Simulation summary

CoFe4Mn2Ni4Pd [Pmm2] was studied in HSE03 (remark: doubtful: it includes the strain energy of another functional's geometry), where its energy of mixing from Mn2Fe4CoNi5 and Mn2Fe4CoPd5 in the Pmm2 structure equals -12.95 meV/atom.